DFT results

When electrons in BaAgAuSe2 in Cmme is calculated with HSE06 with spin–orbit coupling, the thermopower at 600 K for a doping level of 1e+18 cm⁻³ is -594 μV/K, the thermopower at 600 K for a doping level of 1e+19 cm⁻³ is -398 μV/K, the thermopower at 600 K for a doping level of 1e+20 cm⁻³ is -213 μV/K and the thermopower at 600 K for a doping level of 1e+21 cm⁻³ is -84 μV/K.
When electrons in the conduction band of Sr2CaUO6 in P21/c is calculated with r2SCAN with spin–orbit coupling (remark: The electrons are so heavy that they may hop rather than move in bands, which the calculation assumes), the thermopower at 600 K for a doping level of 1e+18 cm⁻³ is -811 μV/K, the thermopower at 600 K for a doping level of 1e+19 cm⁻³ is -612 μV/K, the thermopower at 600 K for a doping level of 1e+20 cm⁻³ is -413 μV/K and the thermopower at 600 K for a doping level of 1e+21 cm⁻³ is -209 μV/K.
When electrons in Sr2(NO3)(OH)3 in P-62m is calculated with HSE06 with spin–orbit coupling, the thermopower at 600 K for a doping level of 1e+18 cm⁻³ is -705 μV/K, the thermopower at 600 K for a doping level of 1e+19 cm⁻³ is -507 μV/K, the thermopower at 600 K for a doping level of 1e+20 cm⁻³ is -311 μV/K and the thermopower at 600 K for a doping level of 1e+21 cm⁻³ is -132 μV/K.
We ran HSE06 with spin–orbit coupling on holes in Cs2ZrO3 in Cmcm and found that its thermopower at 600 K for a doping level of 1e+18 cm⁻³ is 836 μV/K, its thermopower at 600 K for a doping level of 1e+19 cm⁻³ is 638 μV/K, its thermopower at 600 K for a doping level of 1e+20 cm⁻³ is 440 μV/K and its thermopower at 600 K for a doping level of 1e+21 cm⁻³ is 246 μV/K.
When electrons in HfAuIn in F-43m is calculated with r2SCAN with spin–orbit coupling (remark: The undoped crystal's own electrons and holes change the coefficient by 10 μV/K or more up to 10¹⁹ per cm³ at 600 K and up to 10²⁰ at 900 K, and the second set's often at heavier doping and lower temperature too. Those values hang on the gap, and on giving electrons and holes the same relaxation time. HSE06 gives these bands a gap of 0.51 eV), the thermopower at 600 K for a doping level of 1e+18 cm⁻³ is -274 μV/K, the thermopower at 600 K for a doping level of 1e+19 cm⁻³ is -374 μV/K, the thermopower at 600 K for a doping level of 1e+20 cm⁻³ is -210 μV/K and the thermopower at 600 K for a doping level of 1e+21 cm⁻³ is -71 μV/K.
We ran HSE06 with spin–orbit coupling on mobile holes (h⁺) in CsNa2BO3 in Pmmn and found that its thermopower at 600 K for a doping level of 1e+18 cm⁻³ is 805 μV/K, its thermopower at 600 K for a doping level of 1e+19 cm⁻³ is 606 μV/K, its thermopower at 600 K for a doping level of 1e+20 cm⁻³ is 408 μV/K and its thermopower at 600 K for a doping level of 1e+21 cm⁻³ is 211 μV/K.
We ran r2SCAN with spin–orbit coupling on holes in Bi6WO12 in R-3 and found that its thermopower at 600 K for a doping level of 1e+18 cm⁻³ is 655 μV/K, its thermopower at 600 K for a doping level of 1e+19 cm⁻³ is 458 μV/K, its thermopower at 600 K for a doping level of 1e+20 cm⁻³ is 267 μV/K and its thermopower at 600 K for a doping level of 1e+21 cm⁻³ is 108 μV/K.
We ran HSE06 with spin–orbit coupling on electrons in the conduction band of Ca3P3N7 in P2/c and found that its thermopower at 600 K for a doping level of 1e+18 cm⁻³ is -691 μV/K, its thermopower at 600 K for a doping level of 1e+19 cm⁻³ is -493 μV/K, its thermopower at 600 K for a doping level of 1e+20 cm⁻³ is -302 μV/K and its thermopower at 600 K for a doping level of 1e+21 cm⁻³ is -137 μV/K.